{"formula": "quartz (SiO2)", "sg": "P3221, trigonal", "case": "Zr-vacancy pair (Zr_Si–V_Si), charge 0, atom: Zr with 6 O at 1.91 to 2.79 Å, part of the defect", "xc": "HSE06 ΔSCF on r2SCAN geometries", "remark": "such values missed their lab check, which had only other elements", "core-level Zr 3d binding-energy shift (relative to Zr on Si's site at charge 0) [eV]": 0.52}
{"formula": "hydroxylated monoclinic HfO2(-111), with 2.3 terminal OH and 2.3 bridging OH per nm²", "case": "surface O atom (bonded to H and 2 Hf; 0.3 Å below the adsorbate-free surface's top heavy atom) beside intact adsorbed O3, coverage 0.76 per nm²", "xc": "r2SCAN ΔSCF on r2SCAN+rVV10 geometries", "remark": "its lab check passed, but had no case like this", "core-level O 1s binding energy (from the vacuum level of the adsorbate-free surface, calibrated to one measured line) [eV]": 536.30, "core-level O 1s binding-energy shift (relative to the substrate's own line) [eV]": 1.09, "initial-state part of the O 1s shift (relative to the substrate's own line) [eV]": 0.13, "final-state (screening) part of the O 1s shift (relative to the substrate's own line) [eV]": 0.96}
{"formula": "clean Ru(0001) surface", "case": "bis(cyclopentadienyl)ruthenium adsorbed on a full inhibitor layer of (dimethylamino)trimethylsilane (bound by SiMe3(NMe2) → SiC5H14N* + ½ H2; 1.9 per nm²), 1.57 nm² cell", "xc": "transition-state theory on optB88-vdW//r2SCAN+rVV10", "remark": "not checked against measurements; with estimated vibrations", "Arrhenius activation energy of molecular desorption (250 °C) [eV]": 0.55, "log10 of the rate constant of molecular desorption in s⁻¹ (150 °C)": 9.7, "log10 of the rate constant of molecular desorption in s⁻¹ (250 °C)": 11.0, "log10 of the rate constant of molecular desorption in s⁻¹ (350 °C)": 11.8}
{"formula": "otherwise H-covered Si(001)-2×1, with its top layer of Ge", "case": "band of the symmetric stretch of H bonded to B and Ge (mixed with the antisymmetric stretch of H bonded to B and Ge; one mode per cell) at the reacting site after the step B2H6(g) → BH3* + BH3(g) (at the two atoms of one dimer (bare Ge and bare Ge)), 2.4 nm² cell", "xc": "r2SCAN+rVV10", "remark": "the product may have lower forms", "harmonic wavenumber [cm-1]": 1578, "harmonic wavenumber with D in place of H [cm-1]": 1132}
{"formula": "glassy Al2O3", "case": "reaction Al-O + HCl → Al-Cl + H-O of one molecule with one Al-O bond, at one 1.83 Å bond picked as typical, with the attacked Al bonded to 5 O, and the leaving O to 3 Al at angles of 98° and 107° to the bond", "xc": "r2SCAN on r2SCAN+rVV10 geometries", "remark": "the same calculation in r2SCAN+rVV10 missed its lab check on reaction energies; a learned potential made the glass; other bonds change too; the search is unsure in glasses with a metal; the molecule falls apart with no barrier; the attacked bond doesn't fully break", "reaction energy (from the free gas and the empty glass, negative if favourable) [eV]": 3.95}
{"formula": "AlBr/Mo(110) adsorption system", "xc": "rev-vdW-DF2", "remark": "some starts fell apart, so it may be short-lived", "zero-point energy change on adsorption [eV]": 0.04, "net Bader charge on the adsorbate [e]": 0.30, "work function change on adsorption (one adsorbate per 1.12 nm²) [eV]": 0.44, "highest harmonic wavenumber of the adsorbate [cm-1]": 460}
{"formula": "InGaZnO4 (amorphous, low density, 5.24 g/cm³)", "case": "O atom (bonded to 1 In, 1 Ga and 2 Zn at 1.91 to 2.17 Å), defect-free, quenched sample 6", "xc": "HSE06 on r2SCAN geometries", "remark": "such values missed their lab check; a learned potential made the glass; the sign means little, as η is near 1", "quadrupole coupling C_Q of ¹⁷O [MHz]": 2.89}
{"formula": "ZnO:Ti (P6₃mc) with [Ti] = 8.8×10²⁰ cm⁻³ (2.08% of Zn sites)", "case": "periodic array of neutral dopants, at the undoped r2SCAN lattice, no spin-orbit coupling", "xc": "TASK on r2SCAN geometries", "remark": "not checked against measurements", "share of the conduction band edge on Ti [%]": 0.5, "spin splitting of the conduction band edge (minority minus majority) [eV]": 0.006}
{"formula": "Ge", "sg": "Fd-3m, cubic", "case": "substitutional Sb on the Ge site at the (111) extrinsic stacking fault, charge 0, with its carrier, as in a heavily doped crystal", "xc": "PBEsol on rescaled r2SCAN geometries (VASP)", "remark": "not checked against measurements", "segregation energy (on the site nearest the fault plane, negative if bound) [eV]": -0.011, "segregation energy (on the lowest site near the fault, negative if bound) [eV]": -0.048}
{"formula": "ZrO2", "sg": "Pca21, orthorhombic", "case": "Ta atom occupying a Zr lattice site (Ta_Zr)", "xc": "DD-RSH-CAM", "remark": "spin-orbit coupling matters here, and is left out; less sure for a partly filled d or f shell; this method missed its lab check", "transition level above valence band (+1/0) [eV]": 5.29, "transition level below conduction band (+1/0) [eV]": 1.18, "transition level above valence band (0/-1) [eV]": 5.58, "transition level below conduction band (0/-1) [eV]": 0.89}
{"formula": "O vacancy near the interface of SiO2 on polar GaN surfaces", "case": "3.6 Å into the amorphous SiO2 from interface 1, the Ga face, (0001), of GaN against SiO2, at a site bonded to 2 Si", "xc": "HSE06 hybrid DFT", "remark": "one site in one model", "net spin moment (charge state +1) [μB]": 1, "shortest distance across the vacancy, Si-Si (charge state +1) [Å]": 4.97, "largest Hirshfeld spin of one atom, on Si (charge state +1) [μB]": 0.64}
{"formula": "reaction Hacac* → acac* + H* on Al/Ir-terminated IrAl(110)", "case": "Hacac: acetylacetone (enol), acac: acetylacetonate", "xc": "rev-vdW-DF2", "remark": "this method missed its lab check", "activation barrier from the adsorbed reactant [eV]": 0.27, "energy of the transition state relative to the gas-phase reactant [eV]": -1.25}